Simulation summary

r²SCAN run on HfZrTi2Mo2N6 [Pm, monoclinic] finished: ρ = 8.383 g/cm³, nearest-neighbor distance averaged over all atoms = 2.113 angstrom, unit cell dimension a = 5.418 angstrom, unit-cell edge length b = 3.068 angstrom, length of lattice vector c = 7.646 angstrom, lattice parameter β (conventional cell) = 91.21 degrees
PBE+D3(BJ) run on ZrTaS4 [P-3m1, trigonal] finished: ρ = 5.525 g/cm³, nearest-neighbor distance averaged over all atoms = 2.510 angstrom, unit cell dimension a = 3.480 angstrom, length of lattice vector c = 45.89 angstrom, average nearest-neighbor distance around Ta (CN = 6) = 2.494 angstrom
r²SCAN run on Ga3Al5As8 [Cm, monoclinic] finished: ρ = 4.289 g/cm³, nearest-neighbor distance averaged over all atoms = 2.455 angstrom, unit cell dimension a = 13.90 angstrom, unit-cell edge length b = 8.024 angstrom, length of lattice vector c = 6.949 angstrom, lattice parameter β (conventional cell) = 109.5 degrees
PBEsol run on Pd3Ni3Ge2Si [Pm, monoclinic] finished: ρ = 9.430 g/cm³, nearest-neighbor distance averaged over all atoms = 2.366 angstrom, unit cell dimension a = 6.268 angstrom, unit-cell edge length b = 3.408 angstrom, length of lattice vector c = 6.309 angstrom, lattice parameter β (conventional cell) = 119.1 degrees
PBEsol run on lanthanum tantalate [P2/c, monoclinic] finished: ρ = 7.832 g/cm³, nearest-neighbor distance averaged over all atoms = 2.006 angstrom, unit cell dimension a = 5.301 angstrom, unit-cell edge length b = 5.670 angstrom, length of lattice vector c = 5.457 angstrom, lattice parameter β (conventional cell) = 97.08 degrees
PBEsol run on YNiPt4 [Cmmm, orthorhombic] finished: ρ = 15.36 g/cm³, nearest-neighbor distance averaged over all atoms = 2.621 angstrom, unit cell dimension a = 5.335 angstrom, unit-cell edge length b = 8.662 angstrom, length of lattice vector c = 4.343 angstrom, average nearest-neighbor distance around Ni (CN = 6) = 2.554 angstrom
PBEsol run on Hf3P2S3 [P-62m] finished: ρ = 7.681 g/cm³, nearest-neighbor distance averaged over all atoms = 2.540 angstrom, unit cell dimension a = 7.032 angstrom, length of lattice vector c = 3.502 angstrom, average nearest-neighbor distance around P (CN = 6) = 2.770 angstrom
PBE run on Na5Li3O4 [P-43m] finished: ρ = 2.217 g/cm³, nearest-neighbor distance averaged over all atoms = 2.278 angstrom, unit cell dimension a = 5.309 angstrom, average nearest-neighbor distance around Li (CN = 4) = 2.278 angstrom, average nearest-neighbor distance around Na (CN = 4) = 2.312 angstrom